According to transition-state theory with Eckart tunneling on CCSD(T)//ωB97X-D3(BJ), WOF2I2 + HI → WOFI3 + HF (gas-phase protonolysis) (remark: the same calculation in ωB97M-V missed its lab check on rates; its basis overbinds saddles with such heavy atoms, so the barrier is probably too low) has a log10 of the rate constant in cm³ molecule⁻¹ s⁻¹ (100 °C, high-pressure limit) of -21.9, a log10 of the rate constant in cm³ molecule⁻¹ s⁻¹ (200 °C, high-pressure limit) of -20.1, a log10 of the rate constant in cm³ molecule⁻¹ s⁻¹ (300 °C, high-pressure limit) of -19.0 and a log10 of the rate constant in cm³ molecule⁻¹ s⁻¹ (400 °C, high-pressure limit) of -18.1.
According to transition-state theory with Eckart tunneling on PBE0-D3(BJ)//ωB97X-D3(BJ), the gas-phase ligand exchange Si(CH3)(OCH3)3 + Al(CH3)3 → Si(CH3)2(OCH3)2 + Al(CH3O)(CH3)2 (remark: not checked against measurements) has a log10 of the rate constant in cm³ molecule⁻¹ s⁻¹ (100 °C, high-pressure limit) of -21.4, a log10 of the rate constant in cm³ molecule⁻¹ s⁻¹ (200 °C, high-pressure limit) of -20.4, a log10 of the rate constant in cm³ molecule⁻¹ s⁻¹ (300 °C, high-pressure limit) of -19.7 and a log10 of the rate constant in cm³ molecule⁻¹ s⁻¹ (400 °C, high-pressure limit) of -19.1.